* In₂O₃ (amorphous), reaction In-O + NH3 → In-NH2 + H-O of one molecule with one In-O bond, at one 2.24 Å bond picked as typical, with the attacked In bonded to 6 O, and the leaving O to 4 In at angles of 99°, 100° and 103° to the bond: rev-vdW-DF2 on r2SCAN+rVV10 geometries (remark: the same calculation in r2SCAN+rVV10 missed its lab check on reaction energies; a learned potential made the glass; other bonds change too; the search is unsure in glasses with a metal; the attacked bond doesn't fully break; includes a lasting rearrangement of the glass) E(product) − E(empty glass) − E(free molecule) 1.88 eV
* clean monoclinic HfO₂(1̄11) slab, N atom (bonded to H, N and C) of intact adsorbed benzotriazole, coverage 0.76 per nm²: r2SCAN on r2SCAN+rVV10 geometries (remark: at best metastable, as a reacted form is lower) ground-state Bader charge of N -0.81 e, q_Bader(N) with the core hole (hole charge included) -0.95 e, adsorbate's uptake of Bader electrons in response to core ionisation (overstates the charge transfer) 0.17
* SiO₂ in a low-density amorphous state, reaction Si-O + HCl → Si-Cl + H-O of one molecule with one Si-O bond, at one 1.64 Å bond picked for a low product, with the attacked Si bonded to 4 O, and the leaving O to 2 Si at an angle of 134° to the bond, in the product: r2SCAN+rVV10 (remark: the glass is a bond-switching model) d(Si–O) between the attacked and leaving atoms 3.60 angstrom, distance from the molecule-derived Cl to the attacked Si site 2.03 angstrom, distance between the attacking molecule's chlorine and the transferring hydrogen 3.37 angstrom, distance between the leaving-group oxygen and the transferring hydrogen 0.97 angstrom
* adsorbate-free Pd (111) facet, O atom (bonded to H and C, and to Pd of the surface) of intact adsorbed MeOH, coverage 0.95 per nm²: RPBE ΔSCF on r2SCAN+rVV10 geometries (remark: not checked against measurements) core-level O 1s binding-energy shift (relative to O bonded to H and C in gaseous MeOH, after adding the adsorbate-free surface's work function) -1.42 eV